DFT results

* β-Si3N4 in P63/m: r2SCAN+rVV10 calculated density 3.21 g/cc, E_compound − E_competing phases -519 meV atom⁻¹, cohesion energy 6.15 eV/atom; vs lab value: density 3.1 g/cm³ (β, ceramic, hot-pressed); Si3N4 (α, P31c): cohesive energy 3993.2 kJ/mol, or 5.9124 eV per atom
* ScZr3TiSi3 in P-31m: r²SCAN calculated density 5.10 g/cc, E_compound − E_competing phases 25 meV atom⁻¹, cohesion energy 5.83 eV/atom, N(EF) 0.41 per eV per atom
* CsRb2I6Br in Cm: r2SCAN+rVV10 calculated density 4.33 g/cc, E_compound − E_competing phases 62 meV atom⁻¹, cohesion energy 2.34 eV/atom
* K2Pb2O3 in I213: r²SCAN calculated density 5.95 g/cc, E_compound − E_competing phases -55 meV atom⁻¹, cohesion energy 3.69 eV/atom; vs lab value: density 5.98 g/cm³ (cubic)
* RbNaSO4 in I-4: r2SCAN+rVV10 calculated density 2.88 g/cc, cohesion energy 4.33 eV/atom
* Y2IrH2 in I4/mmm: r²SCAN calculated density 8.27 g/cc, E_compound − E_competing phases 14 meV atom⁻¹, cohesion energy 4.82 eV/atom, N(EF) 0.28 per eV per atom
* SrUO4 (strontium uranate) in Cmmm: r²SCAN calculated density 6.59 g/cc, cohesion energy 6.46 eV/atom
* Ba2CuS2Br2 in I4/mmm: r2SCAN+rVV10 calculated density 4.94 g/cc, E_compound − E_competing phases 4 meV atom⁻¹, cohesion energy 4.41 eV/atom, N(EF) 0.16 per eV per atom